First-principles data

NaS (Cmce, orthorhombic), sheared by +0.75% between the [100] and [010] axes
functional: PET-OMAD-S (machine-learned potential)
remark: doubtful: it relaxed to a cell whose proportions differ from the given one's by over 8%
strain energy Es: 0.056 meV/atom
shear component of the stress tensor: 0.113 GPa

CTe2 (P4_2/mnm, tetragonal)
functional: PBEsol
remark: doubtful: it includes the strain energy of another functional's geometry
formation enthalpy: 1.3 eV/atom

C3H20N4O10 (Fmm2, orthorhombic), external pressure of 3 GPa
functional: DD-RSH-CAM
calculated band gap: 10.2 eV

SrMg2La (Fm-3m, cubic)
functional: HSE06
remark: doubtful: it includes the strain energy of another functional's geometry
formation enthalpy: -0.1 eV/atom

NbReSe4 (Pm, monoclinic)
functional: PBEsol+SOC
calculated Eg (direct): 0.878 eV

Ag6Si (P4/mmm, tetragonal)
functional: r2SCAN
cell volume per atom: 18 Å3/atom

BaSrZn2Sn2 (P-3m1, trigonal)
functional: PBEsol
cell volume per atom: 29 Å3/atom

UPtIn (P-62m, hexagonal)
functional: HSE06
calculated band gap: 0.0 eV